Simulation summary

Crystal  Symmetry  System  Functional  Remark  Result
wurtzite gallium(III) nitride  -  N interstitial (N(i)), N↑ − N↓ equivalent to 1 μB at q = +2 and 2 μB at q = +1  DD-r2SCAN + one-dimensional multiphonon theory with HSE06 coupling  such values missed their lab check badly, and real capture can be far faster  direct multiphonon capture cross-section at 300 K (hole capture at charge +1) 1.8e-18 cm²
monoclinic HfO2  P21/c  S on O's site, on the O site with 3 Hf neighbours at a mean 2.08 Å, net spin 1 μB at charge +3 and 0 μB at charge +2  DD-r2SCAN + one-dimensional multiphonon theory with HSE06 coupling  it has rearranged away from the named sites; one charge is never the lowest (negative U); the host also self-traps holes; from an extrapolated curve; the repulsion is overstated; such values missed their lab check badly, and real capture can be far faster  direct multiphonon capture cross-section at 300 K (hole capture at charge +2) 1.6e-22 cm²
monoclinic zirconium oxide  -  Ge incorporated on the Zr sublattice (GeZr), N↑ − N↓ equivalent to 1 μB at q = +1 and 0 μB at q = 0  HISS + one-dimensional multiphonon theory with HSE06 coupling  the host also self-traps holes; such values missed their lab check badly, and real capture can be far faster  direct multiphonon capture cross-section at 300 K (hole capture at charge 0) 5.6e-16 cm²
α-germanium  -  substitutional Ni impurity (NiGe), N↑ − N↓ equivalent to 1 μB at q = -1 and 2 μB at q = -2  DD-r2SCAN + one-dimensional multiphonon theory with HSE06 coupling  the spin is unsure; from an extrapolated curve; other routes probably dominate; such values missed their lab check badly, and real capture can be far faster  direct multiphonon capture cross-section at 300 K (hole capture at charge -2) 6.4e-21 cm²
β-silicon nitride  -  Pd incorporated on the Si sublattice (PdSi), N↑ − N↓ equivalent to 1 μB at q = +1 and 2 μB at q = 0  DD-r2SCAN + one-dimensional multiphonon theory with HSE06 coupling  the spin is unsure; such values missed their lab check badly, and real capture can be far faster  direct multiphonon capture cross-section at 300 K (hole capture at charge 0) 5.6e-15 cm²
monoclinic gallia  -  Ga monovacancy (VGa), Ga sublattice position coordinated by 4 O atoms, mean separation 1.84 Å, total spin magnetization 1 μB (charge state -2), 0 μB (charge state -3), metastable state of the -3 defect  HISS + one-dimensional multiphonon theory with HSE06 coupling  one charge is never the lowest (negative U); an unsure charge correction; such values missed their lab check badly, and real capture can be far faster  direct multiphonon capture cross-section at 300 K (electron capture at charge -2) 1.7e-20 cm²
4H-silicon carbide  -  defect pair of a C monovacancy and As incorporated on the Si sublattice (VC–AsSi), hh configuration (C at an h site, Si at an h site), magnetic moment 0 μB in charge state +1 and 1 μB in charge state 0  r2SCAN + one-dimensional multiphonon theory with HSE06 coupling  the carrier changes its orbital on the way; from an extrapolated curve; other routes probably dominate; such values missed their lab check badly, and real capture can be far faster  direct multiphonon capture cross-section at 300 K (electron capture at charge +1) 2.7e-15 cm²
diamond cubic silicon  Fd-3m  interstitial Mg atom (Mg(i)), N↑ − N↓ equivalent to 1 μB at q = +1 and 0 μB at q = 0  HSE06 + one-dimensional multiphonon theory  depends on the cell's size; other routes probably dominate; such values missed their lab check badly, and real capture can be far faster  direct multiphonon capture cross-section at 300 K (electron capture at charge +1) 2e-14 cm²; direct multiphonon capture cross-section at 150 K (electron capture at charge +1) 3.3e-14 cm²; direct multiphonon capture cross-section at 450 K (electron capture at charge +1) 1.6e-14 cm²; direct multiphonon capture coefficient at 300 K (electron capture at charge +1) 4.1e-07 cm³/s; activation energy of the capture cross-section near 300 K (electron capture at charge +1) -0.02 eV
alpha-quartz silicon dioxide  P3_221  defect pair of Sn incorporated on the Si sublattice and Mg incorporated on the Si sublattice (SnSi–MgSi), N↑ − N↓ equivalent to 0 μB at q = 0 and 1 μB at q = -1  r2SCAN + one-dimensional multiphonon theory with HSE06 coupling  it has rearranged away from the named sites; a lower electronic state was found; one vibration describes it poorly; such values missed their lab check badly, and real capture can be far faster  direct multiphonon capture cross-section at 300 K (electron capture at charge 0) 1.8e-16 cm²
sinoite (disilicon dinitride oxide)  -  interstitial H atom (H(i)), N↑ − N↓ equivalent to 1 μB at q = 0 and 0 μB at q = -1  HISS + one-dimensional multiphonon theory with HSE06 coupling  one charge is never the lowest (negative U); one vibration describes it poorly; depends on where the coupling is taken; such values missed their lab check badly, and real capture can be far faster  direct multiphonon capture cross-section at 300 K (electron capture at charge 0) 1.4e-17 cm²
InGaZnO4  P2/m  Tc on Ga's site, with its cations ordered, net spin 1 μB at charge +3 and 2 μB at charge +2  HISS + one-dimensional multiphonon theory with HSE06 coupling  the repulsion is overstated; such values missed their lab check badly, and real capture can be far faster  direct multiphonon capture cross-section at 300 K (hole capture at charge +2) 2.5e-22 cm²
HfSiO4  I41/amd  vacancy of O, net spin 0 μB at charge 0 and 1 μB at charge -1  DD-r2SCAN + one-dimensional multiphonon theory with HSE06 coupling  one charge is never the lowest (negative U); the carrier changes its orbital on the way; from an extrapolated curve; near or past the s-wave limit, so it only shows fast capture; depends on where the coupling is taken; such values missed their lab check badly, and real capture can be far faster  direct multiphonon capture cross-section at 300 K (electron capture at charge 0) 3.4e-14 cm²
hexagonal lanthanum(III) oxide  -  interstitial H atom (H(i)), N↑ − N↓ equivalent to 0 μB at q = +1 and 1 μB at q = 0  r2SCAN + one-dimensional multiphonon theory with HSE06 coupling  one charge is never the lowest (negative U); from an extrapolated curve; near or past the s-wave limit, so it only shows fast capture; such values missed their lab check badly, and real capture can be far faster  direct multiphonon capture cross-section at 300 K (electron capture at charge +1) 7.2e-15 cm²
cubic indium sesquioxide  -  Fe incorporated on the In sublattice (FeIn), In sublattice position coordinated by 6 O atoms, mean separation 2.18 Å, total spin magnetization 3 μB (charge state +2), 4 μB (charge state +1), metastable state of the +1 defect  r2SCAN + one-dimensional multiphonon theory with HSE06 coupling  a lower electronic state was found; the host also self-traps holes; the repulsion is overstated; such values missed their lab check badly, and real capture can be far faster  direct multiphonon capture cross-section at 300 K (hole capture at charge +1) 2.6e-21 cm²
HZO  Pc  interstitial H atom (H(i)), N↑ − N↓ equivalent to 0 μB at q = +1 and 1 μB at q = 0  HSE06 + one-dimensional multiphonon theory  one charge is never the lowest (negative U); from an extrapolated curve; near or past the s-wave limit, so it only shows fast capture; such values missed their lab check badly, and real capture can be far faster  direct multiphonon capture cross-section at 300 K (electron capture at charge +1) 1.6e-14 cm²; direct multiphonon capture cross-section at 150 K (electron capture at charge +1) 1.4e-14 cm²; direct multiphonon capture cross-section at 450 K (electron capture at charge +1) 1.9e-14 cm²; direct multiphonon capture coefficient at 300 K (electron capture at charge +1) 1.4e-07 cm³/s; activation energy of the capture cross-section near 300 K (electron capture at charge +1) 0.01 eV
zincite (zinc(II) oxide)  -  N incorporated on the O sublattice (NO), N↑ − N↓ equivalent to 2 μB at q = +3 and 1 μB at q = +2  HSE06 + one-dimensional multiphonon theory  one charge is never the lowest (negative U); the repulsion is overstated; such values missed their lab check badly, and real capture can be far faster  direct multiphonon capture cross-section at 300 K (hole capture at charge +2) 2.3e-21 cm²; direct multiphonon capture cross-section at 150 K (hole capture at charge +2) 3.2e-23 cm²; direct multiphonon capture cross-section at 450 K (hole capture at charge +2) 1.7e-20 cm²; direct multiphonon capture coefficient at 300 K (hole capture at charge +2) 2.1e-14 cm³/s; activation energy of the capture cross-section near 300 K (hole capture at charge +2) 0.14 eV